DFT results

compound; space group; case; functional; remark; result
Y5AsSe4; Immm; -; MACE-MPA-0 (machine-learned potential); -; E_f -1.76 eV atom⁻¹
C6H4F8N2O6; P-1; -1% uniaxial strain along [100]; r2SCAN+rVV10; doubtful; direction-averaged hole mass mh (harmonic mean) 4.699 m_e
Co3Pt2; P-3m1; +0.75% biaxial strain in the (0001) plane; SOGGA11; -; "DOS within ~0.2 eV of EF 1.106 states/eV per atom; spin polarization around the Fermi energy -39.99 %; max. atomic spin moment ms 1.869 μ_B; strain energy Es 1.982 meV atom⁻¹; mean in-plane stress (negative in compression) 3.276 GPa"
WRu3; Imm2; -4.5% uniaxial strain along [001], other dimensions held; PET-OMAD-S (machine-learned potential); -; "strain energy Es 48.18 meV atom⁻¹; uniaxial stress σ (positive in tension) -26.70 GPa"
B6PAs3Sb2; P3m1; -; LDA; -; cell volume per atom 14.6 Å³/atom
Ti5Co4Al; P4/mmm; -3% biaxial strain in the (110) plane; PBEsol; doubtful; net magnetic moment μ 0.21 μB/atom
ZnSc2SnO6; R3; -; PBEsol; -; "direction-averaged hole mass mh (harmonic mean) 1.832 m_e; median energy of optical transitions 7.666 eV"
W4Ru2CoCu; Amm2; +2% uniaxial strain along [001], other dimensions held; PBEsol; doubtful; strain energy Es 7.143 meV atom⁻¹
CaLaCo4As4; P4/mmm; -; PBEsol; -; "polycrystalline shear wave velocity 2.621 km/s; Debye temperature from elastic constants 344.1 K"
YSeCl; Pmmn; on the lattice of YSCl; HSE06+D3; doubtful; direction-averaged hole mass mh (harmonic mean) 0.618 m_e
KSmTe2; R-3m; -; PBEsol; -; "a 4.559 Å; unit-cell edge length c 24.09 Å; density ρ 5.109 g/cc; mean nearest-neighbour distance 3.226 Å"
Hf2Ti2C3O; R-3m; at 15 GPa; PET-OMAD-S (machine-learned potential); -; "G_Hill 173.4 GPa; Hill Young's modulus EH 431.7 GPa; elastic stiffness constant C11 521.5 GPa; elastic stiffness constant C12 161.3 GPa; elastic stiffness constant C13 182.9 GPa; elastic stiffness constant C33 442.3 GPa"